DFT results

DD-PBE0 run on peroxide-type STH defect (q = +2) in a-InGaZnO (In/Ga/Zn = 1/4/1), on atoms within a few Å of an O site at the VBM, initially bonded to Ga (1.83 Å), Ga (1.84 Å) and Zn (1.96 Å) (remark: a learned potential made the glass; not checked against measurements, and a related check on crystals missed; one site in one model) finished: Ec − ε(0/2+) = 2.37 eV, ε(0/2+) − Ev = 1.69 eV
r2SCAN ΔSCF on r2SCAN+rVV10 geometries run on clean (111) surface of iridium, O atom (in CO; bonded to C) of the adsorbed product of the step CoCp(CO)2 → Co(C5H5)(CO)* + CO*, adsorbed at an areal density of 0.98/nm² (remark: not checked against measurements; the product may have lower forms) finished: core-level O 1s binding-energy shift (relative to O bonded to C in gaseous CoCp(CO)2, after adding the adsorbate-free surface's work function) = -3.33 eV, initial-state part of the O 1s shift (relative to O bonded to C in gaseous CoCp(CO)2, after adding the adsorbate-free surface's work function) = -0.20 eV, final-state (screening) part of the O 1s shift (relative to O bonded to C in gaseous CoCp(CO)2, after adding the adsorbate-free surface's work function) = -3.13 eV
B3LYP-D4/C-PCM with 12 explicit outer waters run on aqueous [Ti(C4H5NO4)(OH)2(H2O)], octahedral, singlet, ligand bound by 1 amine N and 2 carboxyl O; ligand, in any protonation state: iminodiacetate finished: avg. d(Ti–O_carboxyl) = 2.014 angstrom, average bond distance between Ti and the amine N of the ligand = 2.307 angstrom, average Ti–OH bond length = 1.819 angstrom, average Ti–OH₂ bond length = 2.023 angstrom, total number of HBs donated to the outer solvating waters = 5, number of solute–outer water hydrogen bonds with the solute as acceptor = 5
ωB97M-V//ωB97X-D3(BJ) run on gaseous ZnI⁺, cation of: zinc monoiodide finished: ground state multiplicity M = 1
HSE06 (relaxed in HSE06) + transition-state theory with r2SCAN prefactors run on interstitial H in amorphous In-Ga-Zn-O with an In:Ga:Zn atomic ratio of 2:1:2, 161-atom model no. 2 (remark: a learned potential made the glass; the activation energy is too high, to judge by measurements) finished: log10(D [cm²/s]) (q = +1, T = 100 °C) = -21.2, log10(D [cm²/s]) (q = +1, T = 200 °C) = -16.9, log10(D [cm²/s]) (q = +1, T = 300 °C) = -14.1, log10(D [cm²/s]) (q = +1, T = 400 °C) = -12.1
HSE06 hybrid DFT run on 2H-WSe2 (P63/mmc), Pd on W's site finished: shortest Pd–Se bond length, q = +1 = 2.42 angstrom, off-center distance of the Pd dopant, charge state +1 = 0.53 angstrom, shortest Pd–Se bond length, q = 0 = 2.40 angstrom, off-center distance of the Pd dopant, charge state 0 = 0.58 angstrom, shortest Pd–Se bond length, q = -1 = 2.41 angstrom, off-center distance of the Pd dopant, charge state -1 = 0.62 angstrom
r2SCAN+rVV10 run on tetragonal P42/nmc HfO₂ with La and Nb substituting 6.25% and 6.25% of the cations, respectively, stress-free, Hf₂₈La₂Nb₂O₆₄ SQS supercell, one configuration (remark: this method missed its lab check; the tetragonal cell is distorted, and is tetragonal only on average) finished: tr(ε^S)/3 (static, relative) = 36.9, lowest principal static dielectric constant at constant strain = 21.5, intermediate principal static κ at fixed strain = 42.7, greatest principal value of the static relative permittivity tensor at zero strain change = 46.6
r2SCAN-D4//ωB97X-D3(BJ) run on gas-phase DEA reaction IrCl₃ + e⁻ → IrCl₂ + Cl⁻ (remark: not checked against measurements) finished: reaction threshold energy from thermochemistry at 0 K = -0.84 eV
transition-state theory on r2SCAN+rVV10 run on β-phase Si₃N₄(0001) covered by 6.0 OH and 6.0 NH per nm², bis(ethylcyclopentadienyl)ruthenium adsorbed on a full inhibitor layer of (dimethylamino)trimethylsilane (bound by SiMe3(NMe2) + H* → SiC3H9* + C2H7N; 2.0 per nm²), less one molecule per cell,, 1.50 nm² periodic slab model (remark: not checked against measurements; the slab has a lower form; with estimated vibrations) finished: activation energy of non-dissociative desorption at 250 °C (Arrhenius) = 1.00 eV, log10(ν_des / s⁻¹) for desorption of the intact molecule at 250 °C = 18.2, log10 of the rate coefficient for molecular desorption in s⁻¹ at 150 °C = 6.3, log10 of the rate coefficient for molecular desorption in s⁻¹ at 250 °C = 8.6, log10 of the rate coefficient for molecular desorption in s⁻¹ at 350 °C = 10.1
a mean-field microkinetic model on r2SCAN+rVV10//rev-vdW-DF2 (worse than guessing on published processes) run on thermal ALD of RhAl on Al/Rh-terminated RhAl(110) from Rh(C2H4)2Cp, then AlCl3, then H2, doses: 10 Pa for 2 s then 100 Pa for 10 s then 100 Pa for 10 s, with 5 s purges (remark: this model missed its lab check; the model has no sink for the precursor's carbon, so any that stays limits growth; self-limited growth) finished: net Al growth per cycle at 400 °C = 1.4 atoms/nm², net Rh growth per cycle at 400 °C = 1.7 atoms/nm²
r2SCAN+rVV10 on rescaled rev-vdW-DF2 geometries run on Ga in place of one Mo atom 0.7 Å below the stepped Mo(321) surface (remark: the same calculation in rev-vdW-DF2 missed its lab check on pure metals) finished: E_subst for Ga replacing Mo, with μ(Ga) = E(GaH₃, gas) − (3/2)E(H₂, gas) and μ(Mo) = E(solid Mo) per atom = -2.87 eV, energy of the impurity at this site relative to the same kind of site 4.0 Å deep (negative means more stable here) = -1.21 eV
r2SCAN+rVV10 on r2SCAN geometries run on Al interstitial in a-SiBCN with 8% H, charge +3, Fermi level at the gap centre, ⟨lowest-energy site⟩ averaged over the simulation cells (remark: not checked against measurements; the glass is a bond-switching model; the guest binds to a flaw of the glass in some cells; the glass settled further in some cells) finished: solution energy referenced to bulk Al = 0.26 eV, solution energy relative to an isolated Al atom = -3.48 eV
r2SCAN+rVV10 on rev-vdW-DF2 geometries run on (0001) face of bare ruthenium, ordered monolayer of the phosphonic acid C6H7O3P (R-PO(OH)2 → RPO3* + H2, R = phenyl) (remark: this kind of calculation missed its lab check) finished: SAM packing density with the lowest energy per adsorbate (3.17 vs 3.97 vs 4.54) = 3.97 molecules/nm²
DD-RSH-CAM run on cuprite (Cu₂O), Ar in an interstitial position (Arᵢ) (remark: a lower state may be missing; a further charge may be stable; this method missed its lab check) finished: only stable charge state = 0.00 e
rev-vdW-DF2//r2SCAN+rVV10 run on non-crystalline SiO₂ with 4.1 surface OH groups per square nanometer, reaction C2H5O* + H2 → EtOH + H* at a full inhibitor layer of ethanol (bound by EtOH + OH* → C2H5O* + H2O; 3.4 per nm²), 1.45 nm² periodic slab model (remark: r2SCAN+rVV10 missed its lab check on layers' densities and losses; one patch of a glass that a learned potential made; the saddle covers only part of the step; the slab has a lower form) finished: activation barrier relative to the adsorbed state = 2.21 eV, ETS relative to the separated reactants = 2.09 eV
ωB97M-V/SMD//B3LYP-D4 run on Ge–O bond cleavage in GeF₃-OSiH₃ (a cluster model of SiGe oxide) by HF and H₃O⁺ in aqueous solution, associative route in 1 M pre-associated etchant with 3 extra explicit solvent waters, an alternative to the lowest-lying route located (remark: this method missed its lab check; rough, as a constrained structure stands in for a saddle; the vibrations don't confirm a saddle) finished: overall free-energy barrier ΔG‡ (25 °C, largest climb from the reactants or any earlier minimum) = 42.7 kJ/mol
PBEsol on HSE06+D3(BJ) geometries run on amorphous HfO2 on monolayer MoS2, model's 54 O atoms bonded to three Hf in the amorphous HfO2 in a stack (remark: atoms' shifts narrowly missed their lab check; one small model of the interface) finished: ⟨ΔEB⟩ of O 1s (initial state, zero at the mean line inside the amorphous HfO₂) = -0.11 eV, min. initial-state O 1s CLS (vs. a-HfO₂ interior average) = -0.62 eV, highest initial-state O 1s binding energy shift with respect to the average inside the a-HfO₂ = 0.32 eV
HSE06-D3//r2SCAN+rVV10 run on AlCl3 adsorbed on bare InAs(110), coverage 0.64 per nm², intact (remark: the same calculation in r2SCAN+rVV10 missed its lab check; counts from the monomer, though the vapour can be largely dimers) finished: ΔE_ads (negative means binding) = -2.37 eV
HSE06 on r2SCAN geometries run on amorphous Ga-Zn oxide (Ga:Zn = 5:1), Zn atom (bonded to 4 O at 1.86 to 2.06 Å), defect-free, quenched sample 2 (remark: such values missed their lab check; a learned potential made the glass) finished: ⁶⁷Zn NQCC (C_Q) = 25.1 MHz
one-shot HSE06 on r2SCAN+rVV10 orbitals and geometries run on free-standing wurtzite (P6_3mc) AlN(11-20) slab with 10 cation layers, with 4 adsorbed H₂O per face in a 27 Å² surface unit cell (remark: the same calculation in r2SCAN+rVV10 missed its lab check) finished: γ_surf (mean of both faces, relative to the crystal and free H2O at 0 K) = -2.02 J m⁻², ΔE per adsorbed H₂O with respect to the clean film (negative when adsorption is favored) = -1.865 eV
ωB97X-D3(BJ) run on gas-phase reaction MoOF4 + HOSiH2OSiH2OH → Mo(OSiH2OSiH2OH)(OH)F4, second reactant: a molecular model of a pair of neighbouring silanols; surface modeled: silica finished: first reactant's Hirshfeld charge on molybdenum = 1.13 e, r(H-O) for the reacting bond of reactant 2 = 0.97 angstrom, Mayer bond order of the second reactant's reacting hydrogen–oxygen bond = 0.93
r2SCAN+rVV10 run on anatase TiO2 with 2 Mg for Ti and 2 O vacancies in 8 formula units, lowest arrangement found, stress-free, space group P21 (remark: not checked against measurements; the anatase cell is probably only metastable; the anatase cell is partly reconstructed) finished: O contribution to the valence band maximum = 0.96, Ti-projected weight of the conduction band edge = 0.94, O-projected weight of the conduction band edge = 0.06
HSE06 hybrid DFT run on substitutional Cr on the Mo site in freestanding MoSi₂N₄ monolayer (remark: such values missed their lab check) finished: ε(0/+) − Ev = -0.14 eV, Ec − ε(0/+) = 2.42 eV, charge-state transition energy E(+1/0) on the absolute vacuum scale = -5.94 eV, ε(−/0) − Ev = 1.97 eV, Ec − ε(−/0) = 0.32 eV, charge-state transition energy E(0/-1) on the absolute vacuum scale = -3.83 eV
LAK on r2SCAN geometries run on Ga₂O₃ in the amorphous phase, O atom (bonded to 3 Ga at 1.83 to 2.01 Å), pristine, quenched model 3 (remark: such values missed their lab check; a learned potential made the glass) finished: electric quadrupole coupling constant C_Q of the O-17 nucleus = 5.54 MHz
DFT (PBEsol) run on hydroxyl-terminated α-Al₂O₃(0001) (15.3 μ-OH/nm²), band of the antisymmetric Si-C stretch of CH3 bonded to Si (mixed with the rock of CH3 bonded to Si; 2 modes per cell) at the reacting site after the step O-H* + SiMe3(NMe2) → O-SiMe3* + HNMe2, slab model with a cell area of 1.4 nm² (remark: such values missed their lab check in r2SCAN+rVV10; the product may have lower forms) finished: intensity-weighted average harmonic wavenumber = 645 cm⁻¹
HSE06 on r2SCAN geometries run on In-Ga-Zn oxide (amorphous, 1:1:2 metal atomic ratio), O atom (bonded to 2 Ga and 1 Zn; 3.65 Å from the defect) at interstitial H (charge -1; as a hydroxyl; nearest metals Zn at 2.3 Å, Zn at 2.3 Å, Ga at 2.5 Å, Ga at 2.8 Å and In at 3.0 Å) (remark: such values missed their lab check; a learned potential made the glass; metals trap two of the electrons, and in HSE06 such forms are almost never as stable as charge +1; the sign means little, as η is near 1) finished: electric quadrupole coupling constant C_Q of the O-17 nucleus = 5.48 MHz
r2SCAN+rVV10 run on 180° (100) domain wall of tetragonal PbTiO₃, out-of-plane-polarized, biaxial in-plane strain ε∥ = +2% (remark: this method missed its lab check) finished: domain wall thickness 2ξ from a hyperbolic tangent fit = 4.8 angstrom
PBEsol (partly with r2SCAN force constants) + T-matrix and Boltzmann transport run on tetragonal GeO₂, O-site C (C_O), neutral, defect concentration 1 × 10²⁰ cm⁻³ (remark: the same calculation in r2SCAN missed its lab check; the change in the bonds probably reaches beyond the atoms calculated) finished: in-plane (⊥ c) lattice thermal conductivity at 300 K = 31.5 W/(m K), lattice thermal conductivity along the c axis at 300 K = 51.9 W/(m K)
PBEsol + Landauer transport run on θ-CuAl₂ (112)[1-10] STGB with interstitial O, solute coverage of 1.21 nm⁻² (remark: the same calculation in r2SCAN missed its lab check on pure metals' clean boundaries; may include another fault beside the boundary; a lower structure may exist; may not be converged) finished: segregation-induced change in GB specific resistance = 0.122 fΩ m², RA = 0.637 fΩ m², average probability of electron reflection = 39.6 %, G/A (Landauer) = 0.6211 ×10¹⁵ S/m²
HSE06 hybrid DFT run on indium gallium zinc oxide InGaZnO₄ (P2/m), Ga-site Sb (Sb_Ga), Ga and Zn ordered in rows, charge +1, spin 1/2, about Cs symmetry, nucleus: O with 1 Ga at 1.88 Å, 1 Sb at 2.02 Å and 1 Zn at 2.03 Å, 2.02 Å from the atom with the most spin, mean of 2 alike (remark: this charge is never the stable one) finished: ¹⁷O HFC principal value Aii (lowest in magnitude) = -155 MHz, ¹⁷O HFC principal value Aii (second largest in magnitude) = -155 MHz, ¹⁷O HFC principal value Aii (greatest in magnitude) = -221 MHz, core spin-polarisation contribution to A_iso(¹⁷O) = 15.3 MHz
PBEsol ΔSCF on r2SCAN+rVV10 geometries run on clean monoclinic HfO₂(-111) surface, surface Hf atom (bonded to 6 O and H, and to C of the adsorbate; 1.5 Å below the adsorbate-free surface's top heavy atom) beside intact adsorbed HfCp(NMe2)3, adsorbed at an areal density of 0.76/nm² (remark: its lab check passed, but had no case like this; less sure for a transition metal in a compound) finished: Hf 4f7/2 core-level shift with respect to the substrate line = -0.02 eV
DFT-LDA run on Ga-doped monoclinic ZrO₂ (P21/c) with Ga on 6.25% of cation sites and charge-compensating vacancies on 1.56% of O sites, epitaxially strained to the (001) plane of the polar phase at +3% biaxial strain, in its own lowest-energy orientation, single Zr₃₀Ga₂O₆₃ SQS (remark: not checked against measurements) finished: smallest of the three pseudocubic lattice parameters = 5.058 angstrom, intermediate pseudocubic lattice constant = 5.157 angstrom, longest pseudocubic lattice parameter = 5.353 angstrom